DFT results

CoNi2Al3(0 1 0) surface [P21/m], 8.0 Å slab by LDA (remark: doubtful: it includes the strain energy of another functional's geometry) => E_surf 2.10 J/m^2
CaLaCu4Ge4(0 1 0) surface [C2/m], 4.2 Å slab by PBE => E_surf 1.07 J/m^2
TiTaC2 [R-3m], (10-10) surface, 3.6 Å film by LDA (remark: doubtful: it includes the strain energy of another functional's geometry) => E_surf 3.60 J/m^2
Heusler Ni2MnSn(1 1 0) surface, 8.6 Å slab by PET-OMat-S (machine-learned potential) => E_surf 1.28 J/m^2
FeSi-type RuGe(0 0 1) surface, 9.7 Å slab by PBEsol => E_surf 1.91 J/m^2
InAl2PAs2(1 0 0) surface [I-4m2], 6.1 Å slab by PET-MAD-S 1.6 (machine-learned potential) => E_surf 0.82 J/m^2
α-PbO2-type germanium oxide(0 1 0) surface, 13.5 Å slab by WC (remark: doubtful: it includes the strain energy of another functional's geometry) => E_surf 1.63 J/m^2
ordered Mg0.5Zn0.5O(0 1 0) surface [Cmmm], 7.8 Å slab by rigid-ion Morse (force field) => E_surf 2.91 J/m^2
V2W3 [C2/m], (110) surface, 8.2 Å film by PET-OMat-S (machine-learned potential) => E_surf 3.16 J/m^2
TiWGe2Si2(1 1 0) surface [F222], 8.2 Å slab by PBE (remark: doubtful: it includes the strain energy of another functional's geometry) => E_surf 1.78 J/m^2
Al4PBi2Sb [P3m1], (11-20) surface, 8.7 Å film by r²SCAN (remark: doubtful: it includes the strain energy of another functional's geometry) => E_surf 0.40 J/m^2
Ni3Sn3Bi(0 1 0) surface [Cm], 6.1 Å slab by MACE-MPA-0 (machine-learned potential) => E_surf 0.87 J/m^2